Relaxed structures from a DFT study of the step Hf-O-H* + SiH(NMe2)3 → Hf-O-SiH(NMe2)2* + HNMe2 (earlier: HfCl4 binds at O-H and loses Cl as HCl, then H2O replaces the grafted group's Cl with OH, releasing HCl (three times)) on α-cristobalite SiO2(101) with 4.9 single silanols per nm²

They can include metastable forms, forms that only their symmetry keeps from distorting, and reference structures, such as a clean host or a free molecule. Many lattices were held, and may come from another functional. Learned potentials proposed many of the starting structures, and made any amorphous part.

A slab (4 C, 30 H, 1 Hf, 2 N, 67 O and 33 Si atoms), relaxed in r2SCAN+rVV10 with the first 40 atoms held:
137
Lattice="12.8567 0 0 -2.0524 12.6918 0 0 0 23" pbc="T T F"
H 7.08 2.814 4.75
H 3.353 5.987 4.75
H -0.375 9.16 4.75
H 8.755 12.333 4.75
H 1.73 0.184 5.224
H 10.859 3.357 5.224
H 7.132 6.53 5.224
H 3.405 9.703 5.224
O 5.86 1.102 6.082
Si 6.589 2.542 6.105
O 2.133 4.275 6.082
Si 2.862 5.715 6.105
O 11.262 7.448 6.082
Si -0.866 8.888 6.105
O 7.535 10.621 6.082
Si 8.264 12.061 6.105
O 9.266 0.518 6.524
O 5.539 3.691 6.524
O 1.812 6.864 6.524
O 10.942 10.037 6.524
Si 2.254 0.294 6.593
O 0 2.816 6.648
Si 11.383 3.467 6.593
O 9.129 5.989 6.648
Si 7.656 6.64 6.593
O 5.402 9.162 6.648
Si 3.929 9.813 6.593
O 1.675 12.335 6.648
O 2.383 1.84 7.04
O 11.512 5.013 7.04
O 7.785 8.186 7.04
O 4.058 11.358 7.04
Si 5.232 0.017 7.095
Si 1.505 3.19 7.095
Si 10.634 6.363 7.095
Si 6.907 9.536 7.095
O 7.806 2.577 7.164
O 4.078 5.75 7.164
O 0.351 8.923 7.164
O 9.48 12.096 7.164
Si 9.109 1.72 7.601
O 10.408 2.677 7.617
Si 5.377 4.892 7.604
O 6.68 5.848 7.616
Si 1.65 8.062 7.599
O 2.951 9.021 7.617
Si 10.782 11.238 7.602
O -0.774 12.196 7.615
O 5.236 0.671 8.573
O 1.534 3.851 8.562
O 10.638 7.018 8.572
O 6.916 10.172 8.579
O 8.947 1.136 9.105
O 5.19 4.306 9.098
O 1.452 7.443 9.077
O 10.601 10.661 9.1
Si 4.568 0.46 10.025
O 0.09 2.198 9.988
Si 0.867 3.62 10.006
O 9.188 5.392 10.016
Si 9.982 6.806 10.03
Si 6.274 9.938 10.036
O 1.754 11.727 10.028
O 5.457 8.546 10.051
O -0.162 4.822 10.332
O 3.57 1.67 10.385
O 8.983 8.025 10.382
O 5.263 11.166 10.374
Si 9.447 1.387 10.627
Si 5.68 4.534 10.627
Si 1.952 7.672 10.6
Si -1.746 10.887 10.623
O 3.415 7.039 10.843
O 10.908 0.774 10.917
O 7.146 3.897 10.868
O 2.098 9.247 10.91
O -0.284 10.248 10.858
O 9.544 2.956 10.972
O 5.82 6.102 10.973
O -1.613 12.46 10.969
O 5.77 0.499 11.122
Si 12.467 1.143 11.128
O 2.026 3.664 11.129
Si 8.682 4.319 11.124
O 11.161 6.81 11.139
Si 4.95 7.452 11.149
Si 1.268 10.619 11.118
O 7.44 9.989 11.153
Si 5.043 12.347 11.443
Si 3.337 2.803 11.535
Si -0.38 5.939 11.488
Si 8.783 9.154 11.537
O 8.383 0.61 11.588
O 4.632 3.777 11.601
O 0.896 6.932 11.581
O 10.053 10.151 11.597
O -0.129 1.804 12.595
O 8.85 4.939 12.613
O 5.248 8.006 12.635
O 1.594 11.175 12.587
H 0.796 1.803 12.892
O -0.71 5.214 12.909
H 9.744 5.171 12.897
O 4.69 11.657 12.919
O 2.95 2.153 12.958
H -0.37 4.321 13.038
O 8.609 8.512 13.012
H 7.786 8.031 13.16
H 4.646 8.596 13.154
H 5.238 10.902 13.182
H 6.478 2.176 13.334
H 3.596 1.603 13.469
H 6.908 3.783 13.934
H 8.097 2.476 14.015
C 7.026 2.709 14.114
O 3.853 9.597 14.246
Hf 2.712 11.298 14.194
O 4.643 0.661 14.358
H 3.611 8.947 14.912
H 5.879 12.668 14.888
N 6.514 2.356 15.426
O 1.45 10.738 15.546
H 0.519 10.52 15.587
H 5.919 11.054 15.636
Si 5.453 1.073 15.702
C 5.607 12.095 15.775
N 4.153 12.155 16.013
H 7.007 4.174 16.361
C 7.128 3.094 16.512
H 8.205 2.887 16.587
H 6.159 12.508 16.63
H 4.625 1.362 16.895
H 4.127 10.451 17.258
C 3.846 11.508 17.301
H 6.663 2.832 17.467
H 2.779 11.566 17.51
H 4.405 11.977 18.122

A slab (4 C, 30 H, 1 Hf, 2 N, 67 O and 33 Si atoms), relaxed in rev-vdW-DF2 with the first 40 atoms held:
137
Lattice="12.8567 0 0 -2.0524 12.6918 0 0 0 23" pbc="T T F"
H 7.08 2.814 4.75
H 3.353 5.987 4.75
H -0.375 9.16 4.75
H 8.755 12.333 4.75
H 1.73 0.184 5.224
H 10.859 3.357 5.224
H 7.132 6.53 5.224
H 3.405 9.703 5.224
O 5.86 1.102 6.082
Si 6.589 2.542 6.105
O 2.133 4.275 6.082
Si 2.862 5.715 6.105
O 11.262 7.448 6.082
Si -0.866 8.888 6.105
O 7.535 10.621 6.082
Si 8.264 12.061 6.105
O 9.266 0.518 6.524
O 5.539 3.691 6.524
O 1.812 6.864 6.524
O 10.942 10.037 6.524
Si 2.254 0.294 6.593
O 0 2.816 6.648
Si 11.383 3.467 6.593
O 9.129 5.989 6.648
Si 7.656 6.64 6.593
O 5.402 9.162 6.648
Si 3.929 9.813 6.593
O 1.675 12.335 6.648
O 2.383 1.84 7.04
O 11.512 5.013 7.04
O 7.785 8.186 7.04
O 4.058 11.358 7.04
Si 5.232 0.017 7.095
Si 1.505 3.19 7.095
Si 10.634 6.363 7.095
Si 6.907 9.536 7.095
O 7.806 2.577 7.164
O 4.078 5.75 7.164
O 0.351 8.923 7.164
O 9.48 12.096 7.164
Si 9.11 1.715 7.623
O 10.417 2.679 7.649
Si 5.378 4.887 7.626
O 6.689 5.849 7.647
Si 1.651 8.057 7.621
O 2.96 9.022 7.648
Si 10.783 11.233 7.624
O -0.764 12.196 7.647
O 5.238 0.679 8.587
O 1.538 3.861 8.574
O 10.636 7.03 8.583
O 6.92 10.182 8.591
O 8.937 1.112 9.131
O 5.178 4.285 9.126
O 1.443 7.426 9.107
O 10.581 10.646 9.129
Si 4.56 0.457 10.046
O 0.101 2.173 10.005
Si 0.863 3.618 10.025
O 9.192 5.376 10.037
O 1.758 11.704 10.045
Si 9.974 6.81 10.051
O 5.463 8.525 10.067
Si 6.265 9.94 10.053
O -0.195 4.814 10.345
O 3.536 1.663 10.407
O 8.95 8.026 10.405
O 5.225 11.163 10.384
Si 1.967 7.641 10.638
Si 9.463 1.358 10.66
Si 5.697 4.503 10.662
Si -1.737 10.857 10.659
O 10.927 0.712 10.942
O 7.165 3.836 10.889
O 3.433 6.979 10.873
O -0.274 10.179 10.867
O 9.598 2.936 11.007
O 5.871 6.08 11.016
O 2.146 9.223 10.96
O -1.561 12.435 11.02
Si 1.278 10.591 11.149
O 5.758 0.519 11.168
Si 12.489 1.117 11.167
O 2.021 3.691 11.166
Si 8.703 4.292 11.161
O 11.156 6.839 11.174
Si 4.971 7.426 11.186
O 7.426 10.021 11.192
Si -0.397 5.929 11.525
Si 5.03 12.34 11.482
O 8.391 0.593 11.642
Si 3.323 2.797 11.579
O 0.906 6.905 11.64
Si 8.762 9.151 11.585
O 4.645 3.755 11.66
O 10.058 10.133 11.659
O -0.122 1.799 12.642
O 1.575 11.162 12.632
O 8.857 4.91 12.665
O 5.27 7.993 12.682
H 0.815 1.797 12.945
O -0.761 5.186 12.946
O 2.912 2.141 13.009
H 9.765 5.124 12.959
O 4.674 11.635 12.967
H -0.424 4.278 13.065
O 8.559 8.502 13.067
H 7.698 8.062 13.205
H 4.641 8.57 13.21
H 5.236 10.873 13.221
H 6.481 2.182 13.449
H 3.563 1.583 13.53
H 6.914 3.796 14.071
H 8.093 2.464 14.189
C 7.013 2.711 14.254
O 3.829 9.554 14.301
Hf 2.68 11.265 14.258
O 4.604 0.639 14.427
H 3.587 8.894 14.973
H 5.84 12.652 14.96
N 6.451 2.363 15.553
H 0.461 10.465 15.623
O 1.399 10.696 15.601
H 5.909 11.045 15.746
Si 5.395 1.055 15.798
C 5.574 12.09 15.865
N 4.113 12.125 16.1
H 6.909 4.195 16.502
C 7.022 3.106 16.664
H 6.122 12.532 16.719
H 8.103 2.897 16.789
H 4.544 1.324 16.992
H 4.123 10.422 17.364
C 3.811 11.48 17.394
H 6.512 2.847 17.607
H 2.733 11.513 17.597
H 4.356 11.973 18.223

A slab (4 C, 30 H, 1 Hf, 2 N, 67 O and 33 Si atoms), relaxed in PBEsol with the first 40 atoms held:
137
Lattice="12.8567 0 0 -2.0524 12.6918 0 0 0 23" pbc="T T F"
H 7.08 2.814 4.75
H 3.353 5.987 4.75
H -0.375 9.16 4.75
H 8.755 12.333 4.75
H 1.73 0.184 5.224
H 10.859 3.357 5.224
H 7.132 6.53 5.224
H 3.405 9.703 5.224
O 5.86 1.102 6.082
Si 6.589 2.542 6.105
O 2.133 4.275 6.082
Si 2.862 5.715 6.105
O 11.262 7.448 6.082
Si -0.866 8.888 6.105
O 7.535 10.621 6.082
Si 8.264 12.061 6.105
O 9.266 0.518 6.524
O 5.539 3.691 6.524
O 1.812 6.864 6.524
O 10.942 10.037 6.524
Si 2.254 0.294 6.593
O 0 2.816 6.648
Si 11.383 3.467 6.593
O 9.129 5.989 6.648
Si 7.656 6.64 6.593
O 5.402 9.162 6.648
Si 3.929 9.813 6.593
O 1.675 12.335 6.648
O 2.383 1.84 7.04
O 11.512 5.013 7.04
O 7.785 8.186 7.04
O 4.058 11.358 7.04
Si 5.232 0.017 7.095
Si 1.505 3.19 7.095
Si 10.634 6.363 7.095
Si 6.907 9.536 7.095
O 7.806 2.577 7.164
O 4.078 5.75 7.164
O 0.351 8.923 7.164
O 9.48 12.096 7.164
Si 9.112 1.718 7.616
O 10.414 2.681 7.637
Si 5.38 4.89 7.621
O 6.687 5.851 7.635
Si 1.653 8.059 7.615
O 2.958 9.023 7.637
Si 10.785 11.236 7.619
O -0.766 12.196 7.636
O 5.235 0.668 8.586
O 1.543 3.853 8.572
O 10.629 7.009 8.588
O 6.906 10.169 8.593
O 8.961 1.124 9.127
O 5.197 4.317 9.132
O 1.454 7.445 9.106
O 10.599 10.671 9.131
Si 4.569 0.466 10.049
O 0.083 2.194 9.998
Si 0.865 3.622 10.019
O 9.152 5.418 10.08
Si 9.976 6.819 10.061
O 5.447 8.554 10.105
Si 6.269 9.95 10.064
O 1.753 11.726 10.069
O -0.175 4.829 10.329
O 3.56 1.681 10.4
O 8.988 8.061 10.402
O 5.252 11.184 10.405
Si 1.949 7.667 10.642
Si 9.459 1.398 10.657
Si 5.678 4.542 10.676
Si -1.746 10.899 10.664
O 7.139 3.885 10.941
O 3.415 7.026 10.904
O -0.287 10.238 10.908
O 10.918 0.778 10.99
O 9.566 2.975 10.98
O 5.833 6.113 11.042
O 2.106 9.245 10.968
O -1.591 12.473 11.025
O 5.77 0.531 11.157
Si 12.484 1.163 11.18
O 2.015 3.679 11.162
Si 8.68 4.323 11.192
O 11.16 6.828 11.176
Si 4.949 7.463 11.223
O 7.44 10.03 11.184
Si 1.269 10.622 11.172
Si -0.391 5.926 11.516
Si 5.044 12.368 11.484
O 8.388 0.637 11.636
Si 3.325 2.803 11.572
O 0.894 6.92 11.633
Si 8.776 9.174 11.58
O 4.621 3.785 11.655
O 10.054 10.172 11.661
O -0.076 1.854 12.638
O 8.874 4.888 12.708
O 5.25 8.016 12.717
O 1.599 11.179 12.651
H 0.877 1.855 12.902
O -0.741 5.168 12.927
O 2.919 2.139 12.996
H -0.422 4.247 13.009
H 9.794 5.104 12.965
O 4.689 11.699 12.979
O 8.566 8.527 13.058
H 7.69 8.118 13.191
H 4.654 8.644 13.236
H 5.206 10.91 13.249
H 3.583 1.592 13.527
H 6.735 2.266 13.772
Hf 2.719 11.331 14.248
O 3.92 9.658 14.296
O 4.613 0.699 14.408
H 6.836 3.931 14.397
C 7.014 2.869 14.653
H 8.104 2.753 14.827
H 7.781 0.11 15.008
H 3.725 9.023 15.006
H 0.538 10.445 15.575
O 1.462 10.73 15.588
N 6.231 2.478 15.808
H 5.878 11.208 15.81
Si 5.256 1.091 15.861
C 5.484 12.236 15.92
N 4.032 12.194 16.143
H 6.242 4.369 16.744
H 8.057 0.024 16.773
H 4.288 1.25 16.99
C 6.445 3.304 16.976
H 7.489 3.237 17.349
H 4.122 10.487 17.389
C 3.75 11.528 17.419
H 2.665 11.495 17.602
H 5.771 2.999 17.795
H 4.254 12.042 18.263
